Calculated properties

G0W0@ωB97X-D3(BJ)//ωB97X-D3(BJ) run on gaseous SeHPh, name: hydrido(phenyl)selenium finished: IE of occupied level 7, numbered from the top with degenerate levels merged = 14.1 eV, IE of occupied level 8, numbered from the top with degenerate levels merged = 14.7 eV, IE of occupied level 9, numbered from the top with degenerate levels merged = 15.6 eV, IE of occupied level 10, numbered from the top with degenerate levels merged = 17.2 eV, IE of occupied level 11, numbered from the top with degenerate levels merged = 19.3 eV, IE of occupied level 12, numbered from the top with degenerate levels merged = 19.9 eV
optB88-vdW//rev-vdW-DF2 run on the reaction Al(N(CH3)2)* → Al* + N(CH3)2* on Al/Rh-terminated RhAl(110) precovered with 4.0 Cl per nm², 1.01 nm² cell (remark: the same calculation in rev-vdW-DF2 missed its lab check on clean surfaces' barriers; the barrier may be too high, as the path starts above the reactants' lowest state; the layer rearranges into a higher form than its reference, and a lower one may exist) finished: forward barrier E_a,fwd, referenced to the adsorbed reactant = 1.61 eV, ΔE_a,app (covered − clean), with gas-phase reference states = 0.39 eV
LAK on r2SCAN geometries run on a-InGaO (In:Ga = 1:2), O atom (neighbours Ga at 1.92 Å (which has 4 O), Ga at 1.95 Å (4 O), Ga at 2.03 Å (5 O), In at 2.59 Å (6 O); 3.77 Å from the defect) at interstitial H (charge -1; as H on metal; nearest metals Ga at 1.5 Å, In at 2.7 Å, Ga at 2.8 Å, Ga at 3.5 Å and Ga at 3.6 Å) (remark: such values missed their lab check; a learned potential made the glass; usually not the lowest form at this charge; includes a lasting rearrangement of the glass) finished: ¹⁷O C_Q = 3.65 MHz, electric field gradient asymmetry parameter = 0.64
rev-vdW-DF2//r2SCAN+rVV10 run on hydroxylated α-cristobalite SiO₂(101) with 4.9 single silanols per nm², reaction O-Sb(OEt)2* + Se(SiMe3)2 → O-Sb(OEt)(Se(SiMe3))* + SiMe3(OEt) (ligand swap with a co-reactant; following O-H* + Sb(OEt)3 → O-Sb(OEt)2* + EtOH; the grafted Sb is bonded to one O of the surface), surface cell area 1.63 nm² (remark: not checked against measurements) finished: precursor-state adsorption energy before reaction (negative = bound) = -0.70 eV, energy change on going from the separated reactants to the separated products = -0.72 eV, product-complex energy relative to the separated reactants (products adsorbed, not yet desorbed) = -0.54 eV
hybrid DFT (HSE06) run on oxygen vacancy with 2 adjacent Hf replaced by 2 Al near the interface between amorphous HfO₂ and amorphous In₂O₃, at a depth of 2.0 Å in amorphous HfO₂ from interface 1 (remark: one site in one model; a metastable level; a nearby site is lower; a lower state of another sort isn't counted; includes a wider rearrangement of the stack; this method missed its lab check) finished: (+1/0) charge transition level above the a-In₂O₃ VBM = 1.43 eV
r2SCAN on r2SCAN+rVV10 geometries run on hydroxylated m-HfO₂(1̄11) surface with terminal OH, bridging OH and H₂O coverages of 2.3, 2.3 and 2.3 nm⁻², C atom (bonded to O and Mo; one of 6 alike) of intact adsorbed Mo(CO)6, areal coverage of 0.76 per square nanometer (remark: less sure, as electrons probably drifted into a level that the hole pulls down) finished: Bader charge on C in the core-hole state, including the charge of the hole = 0.41 e, screening electrons gained by the adsorbate with the core hole (Bader count, which overstates charge transfer) = 0.07
hybrid DFT (HSE06) run on O interstitial near the interfaces of a HfO₂/SiO₂/Si(001) gate stack, 0.9 Å into the amorphous HfO2 from interface 2, the first interface of SiO2 with HfO2, bonded to 1 Hf + 1 O + 1 Si at charge 0, bonded to 1 Hf + 2 Si at charge -2 (remark: one site in one model; includes a wider rearrangement of the stack; the defect moves or rebonds away from this site; not converged with the cell's size; its depth differs with its charge; this method missed its lab check) finished: effective electron correlation energy, U_eff, of the defect in charge state -1 = -1.29 eV
DFT (r2SCAN) run on normal Al–O bond near the Al₂O₃/InAs interface on the In-terminated (001) face, 2.4 Å into the amorphous Al2O3 from interface 1, the upper cation-terminated (001) face of InAs against Al2O3, total charge 0, reaction: among the atoms of Al-O + H2, a step that breaks O-Al, O-Al, Al-O, Al-O, Al-O, Al-O and H-H and forms In-H, Al-O, Al-O, O-Al and O-H (remark: one path at one site in one model; not checked against measurements) finished: reaction energy, ΔE = 0.16 eV
PBEsol on HSE06 geometries run on monoclinic zirconia, Hf-Y pair (Hf_Zr–Y_Zr), charge +1, spin 1, about C1 symmetry, nucleus: Zr with 7 O at 2.09 to 2.18 Å, 2.18 Å from the atom with the most spin (remark: the isotropic part is numerically unsure by about 3 MHz; the isotropic part lacks core polarization) finished: isotropic component of the ⁹¹Zr hyperfine tensor = 9.11 MHz
a mean-field microkinetic model on rev-vdW-DF2 (worse than guessing on published processes) run on W((CH₃)₃CN)2(N(CH₃)₂)2/O₂/H₂ thermal ALD of W on W(110), doses: 10 Pa for 2 s then 100 Pa for 10 s then 100 Pa for 10 s, with 5 s purges (remark: this model missed its lab check; the model has no sink for the precursor's carbon, so any that stays limits growth; saturation is unsure, as dense layers rebuild the surface; no growth of W; that may be false, as this functional puts deposition too far uphill) finished: net W deposition per ALD cycle at 400 °C = 0.042 atoms/nm²
DFT (r2SCAN) run on a-InZnO (In:Zn = 2:1), O atom (bonded to 3 In; 3.79 Å from the defect) at interstitial H (charge -1; as H on metal; nearest metals Zn at 1.6 Å, Zn at 1.8 Å, Zn at 2.9 Å, In at 2.9 Å and In at 3.1 Å) (remark: not checked against measurements; a learned potential made the glass; usually not the lowest form at this charge; without the cell's charged background, about 0.2 eV higher per unit of positive charge; with the core hole its sign may differ) finished: O 1s binding energy shift in the initial-state approximation, relative to the O mean in the pristine film = -0.24 eV, initial-state chemical shift of the O 1s XPS binding energy from the same atom's defect-free value = 0.04 eV
DFT (r2SCAN) run on amorphous In-Ga oxide (In:Ga = 2:1), O atom (bonded to 3 In; to 3 In and 1 Ga without the defect; 1.87 Å from the defect) at an O vacancy (charge +2; the missing O was bonded to 2 In and 2 Ga; nearest metals In at 1.8 Å, Ga at 2.1 Å, In at 2.2 Å, Ga at 2.6 Å and Ga at 3.4 Å) (remark: not checked against measurements; a learned potential made the glass; includes a lasting rearrangement of the glass; without the cell's charged background, about 0.2 eV higher per unit of positive charge; with the core hole its sign may differ) finished: O 1s binding energy shift in the initial-state approximation, relative to the O mean in the pristine film = -0.44 eV, initial-state chemical shift of the O 1s XPS binding energy from the same atom's defect-free value = -0.38 eV
ωB97M-V/SMD//B3LYP-D4 with no outer waters run on Fe(C₇H₆N₂)(H₂O)₅³⁺ (aq), octahedral, sextet, ligand bound by 1 ring N, protonated at ring N; ligand, in any protonation state: benzimidazole finished: Wiberg bond order between iron and the coordinated ring nitrogen = 0.37, lowest Fe–O(H2O) WBI = 0.21, largest Fe–water Wiberg bond order = 0.25
DFT (r2SCAN) run on amorphous indium gallium zinc oxide with an atomic ratio of In:Ga:Zn = 5:1:3, In atom (with a share of the trapped electrons; neighbours O at 2.14, 2.23, 2.23 and 2.32 Å; nearest metal In at 2.97 Å; 1.98 Å from the defect) at an O vacancy holding one H (charge -1; as H on metal; the missing O was bonded to 3 In and 1 Zn; nearest metals In at 1.6 Å, In at 2.0 Å, Zn at 2.1 Å, In at 2.7 Å and In at 3.4 Å) (remark: a learned potential made the glass; it may ionize in a larger cell; metals trap two of the electrons, and in HSE06 such forms are almost never as stable as charge +1) finished: increase in s-electron count within the atomic sphere relative to the same atom without the defect = 0.09
RPBE//rev-vdW-DF2 run on reaction Al(Cp)* → Al* + (Cp)* on Al-terminated D023-ZrAl3(110) finished: forward barrier E_a,fwd, referenced to the adsorbed reactant = 0.75 eV, apparent activation energy relative to the gas-phase reactant = -0.43 eV
PBEsol on r2SCAN geometries run on molybdenum monocarbide in P6̄m2, no. 187, vacancy-assisted Rh migration, replacing molybdenum, with a molybdenum-site vacancy as its partner (remark: not checked against measurements) finished: solute–vacancy binding energy (positive = attractive) = 0.48 eV
r2SCAN+rVV10 run on ZnF₂(110) slab, reaction Zn* + DME(g) → Zn(DME)* (DME = 1,2-dimethoxyethane) at a top Zn atom (originally bonded to 5 F), surface unit cell of 1.65 nm² (remark: not checked against measurements) finished: ligand-uptake reaction energy = -2.07 eV
PBEsol on r2SCAN geometries run on Cu(100), with half a layer of Cl in fourfold hollows (c(2×2)), recoil ejection of CuCl from the surface, CuCl kicked as a unit along the outward surface normal, shared ligands included, bound by 8 Cu-Cu, 1 Cu-Cl and 3 Cl-Cu bonds, Cu 1.66 Å below the topmost atom, 1.01 nm² supercell, T = 0 K (remark: the same calculation in r2SCAN missed its lab check on differences between elements' cohesive energies) finished: ΔE for removal of neutral CuCl to infinity (all atoms frozen) = 4.82 eV
HSE06 on r2SCAN geometries run on amorphous indium gallium zinc oxide with an atomic ratio of In:Ga:Zn = 2:3:1, O atom (bonded to 1 In and 2 Ga at 1.82 to 2.22 Å), no defects, quench #8 (remark: such values missed their lab check; a learned potential made the glass) finished: ¹⁷O C_Q = 6.42 MHz
HSE06 ΔSCF on r2SCAN geometries run on zinc oxide, Cu-Li pair (Cu_Zn–Liᵢ), charge 0, atom: Zn with 4 O at 1.93 to 2.06 Å and 1 Cu at 2.42 Å, 2.4 Å from the defect (remark: such values missed their lab check, which had only other elements) finished: Zn 2p core-level binding energy shift from the defect-free crystal = 0.18 eV
LDA on r2SCAN+rVV10 geometries run on a free-standing (0001) film of 7 cation layers cut from wurtzite (P63mc) AlN, 2×2 cell, with 3 × (OH⁻ added on the positive face and H⁺ added on the negative face), doped with 1 In for Al per 33 Å² cell, dopants in the outermost cation layer at the polarization's negative face (remark: not checked against measurements; sensitive to the arrangement of H) finished: doping-induced shift of the vacuum level at the positive polar face relative to that at the negative polar face = 0.00 eV
optB88-vdW//rev-vdW-DF2 run on reaction Cu(P(CH3)3)(Cp)* → Cu(Cp)* + P(CH3)3* on Al-terminated θ-CuAl2(001) precovered with 2.7 CH3CH(CH2)CH3 per nm², 1.83 nm² surface supercell (remark: the same calculation in rev-vdW-DF2 missed its lab check on clean surfaces' barriers; the surface itself rearranges; a bond is so stretched that an adsorbate may be little more than its pieces; the layer rearranges into a higher form than its reference, and a lower one may exist; the search may have missed a lower arrangement of the layer) finished: forward barrier E_a,fwd, referenced to the adsorbed reactant = 0.37 eV
rev-vdW-DF2//r2SCAN+rVV10 run on CO adsorbed on AlN(101̄0), with one F on each top Al and one H on each top N, molecular adsorption, coverage 1.08 nm⁻² (remark: not checked against measurements) finished: E_ad (negative values indicate attraction to the surface) = -0.24 eV
r2SCAN+rVV10 run on hydroxylated MgO(111), with 13.1 bridging OH per nm², band of the symmetric N-C stretch of CH3 bonded to N (3 modes per cell) at the reacting site after the step O-H* + Hf(NMe2)4 → O-Hf(NMe2)3* + HNMe2, 0.9 nm² cell (remark: not checked against measurements; the product may have lower forms) finished: out-of-plane IR intensity per cell = 28 km/mol
harmonic transition-state theory on r2SCAN+rVV10//rev-vdW-DF2 run on Ru(acac)3* → Ru(acac)2* + acac* on O-precovered Ru(101̄5) (5.9 O/nm²), 1.69 nm² cell, acac: acetylacetonate (remark: the same calculation in rev-vdW-DF2 missed its lab check on clean surfaces' barriers; the layer rearranges into a higher form than its reference, and a lower one may exist; the search may have missed a lower arrangement of the layer; may be too fast, as any rise to the separated fragments isn't counted) finished: log10 of the forward rate constant in s⁻¹ at 200 °C = 5.6, log10 of the forward rate constant in s⁻¹ at 300 °C = 6.9, log10 of the forward rate constant in s⁻¹ at 400 °C = 7.9, log10(s_r) at 300 °C, with s_r the reactive sticking coefficient without blocking by the layer = 0.0
RPBE run on cluster of 4 Fe atoms on Ag(111), lowest-energy structure found, unreacted with the surface (remark: the same calculation in r2SCAN+rVV10 missed its lab check) finished: E_b/n relative to isolated adatoms (positive = attractive) = 0.92 eV, detachment energy of one atom to an isolated adatom = 1.35 eV, energy per atom relative to the bulk metal = 1.55 eV, binding energy per atom relative to free atoms (positive = bound) = 2.72 eV, fragmentation energy into adsorbed clusters of 2 and 2 atoms = 1.99 eV
harmonic transition-state theory on optB88-vdW//rev-vdW-DF2 run on formation of CH₃CH(CH₃)O* and H* from CH₃CH(CH₃)OH* on the Ir(111) slab with EtCp preadsorbed at a surface density of 1.9 nm⁻², 1.61 nm² surface supercell (remark: the same calculation in rev-vdW-DF2 missed its lab check on clean surfaces' barriers; any barrier to entering the layer is left out; may be too fast, as any rise to the separated fragments isn't counted) finished: log10(s_r) at 300 °C, with s_r the reactive sticking coefficient without blocking by the layer = -0.9
r2SCAN+rVV10 run on bilayer of GaSe-type GaInS2 (S-In-Ga-S from the bottom) on GaSe in AbbA CbbC stacking, bottom-up stacking notation, uppercase anions, strained into a commensurate 1×1 cell (remark: not checked against measurements) finished: VBM relative to the vacuum level above (at 0.17 of the way from Γ to K) = -5.616 eV, contribution of layer 1 from the bottom to the valence band maximum = 83 %, contribution of layer 2 from the bottom to the valence band maximum = 17 %, CBM at Γ vs. vacuum (top surface) = -4.074 eV, layer 1 character of the conduction-band minimum (bottom layer = 1) = 6 %, layer 2 character of the conduction-band minimum (bottom layer = 1) = 94 %
r2SCAN+rVV10 run on La₂Si₂O₇ in non-crystalline form, reaction Si-O + HBr → Si-Br + H-O of one molecule with one Si-O bond, one representative site, d(Si–O) = 1.66 Å, ∠Si–O–Si = 118°, attacked Si bound to 4 O, leaving O to 2 Si (remark: a learned potential made the glass; the highest of 3 saddles; a higher saddle may lie on the way) finished: calculated E_g(Γ) at the transition state = 4.67 eV
HSEsol run on zircon-type hafnium silicate, B-P pair (B_Si–P_Si), ground-state structure at each charge state q (remark: not checked against measurements) finished: donor level (+/0) above E_v = 0.86 eV, rate of change with pressure of E_T − E_V for the (+1/0) level = -7 meV/GPa, shift per unit pressure of the (+1/0) trap depth measured from the conduction band edge, E_C − E_T = 29 meV/GPa
r2SCAN+rVV10 run on LaAlO₃ in non-crystalline form, one Ar atom, most favorable site in one cell, center to nearest glass atom 2.52 Å before insertion, shortest contact after insertion 2.73 Å for Ar–O, no thermal motion (remark: a learned potential made the glass) finished: atoms-in-molecules (AIM) charge on argon = -0.03 e, Δr_max of the host atoms = 0.29 Å, strain energy stored in the glass = 0.30 eV
r2SCAN+rVV10 run on W(CO)₆ on a suspended single layer of WSe₂, molecular adsorption, coverage 0.66 nm⁻² finished: adsorbate charge state from Bader charge analysis (net charge, electron gain negative) = -0.04 e, shift in the local vacuum level above the surface upon adsorption = -0.03 eV